First-principles data

lanthanum iridium germanide (LaIr$_4$Ge$_6$) in I$\bar{4}$2m; optB88-vdW; average DOS within approximately ±0.4 eV of the Fermi level 0.333 states/eV per atom
PtSSe, I substituting for Se in a sheet, 1 in 12; mBEEF (remark: doubtful: it includes the strain energy of another functional's geometry); substitutional energy 1.6 eV
intermetallic SrPdAg$_4$ in F$\bar{4}$3m, neutral Ag-on-Pd antisite defect (Ag$_{\mathrm{Pd}}$), 24-atom cell; DFT-r2SCAN; average outward movement of the atoms coordinating the defect site 0.016 Å; displacement d$_{max}$ of the most displaced host atom 0.042 Å
tantalum selenide (TaSe$_2$) in R$\bar{3}$m, free-standing 2D crystal, 2 layers; vdW-DF2; cleavage energy 0.3 J m⁻²
copper tin sulfide (CuSnS$_3$) in P2$_1$/m; PBEsol+DMFT; calculated energy band gap 0.0 eV
nickel silicide (Ni$_5$Si) in P$\bar{6}$2m, (10$\bar{1}$0) slab, 3.7 Å film; r2SCAN+rVV10; net magnetization 0.4 Bohr magnetons per atom
La2Pd2Te in P4/mbm; DFT-PBEsol (remark: without LO-TO splitting); highest-frequency Γ mode without LO–TO splitting 167 1/cm
Ga$_3$PAs$_2$(100) in C2, 11.8 Å film; DFT-HSE06; VBM depth below vacuum 5.5 eV